Calculated properties

| Crystal | Space group | Case | Functional | Remark | Result |
|---|---|---|---|---|---|
| HfZrO4 | P-1 | Al on Hf's site, an ordered alloy | DD-RSH-CAM | this method missed its lab check | (+1/−1) CTL above the VBM 2.03 eV; (+1/−1) CTL below the CBM 4.49 eV |
| ZB InP | - | Sb_In center | DD-RSH-CAM | - | (+2/+1) CTL above the VBM 0.92 eV; (+2/+1) CTL below the CBM 0.53 eV; (+1/0) CTL above the VBM 1.24 eV; (+1/0) CTL below the CBM 0.21 eV |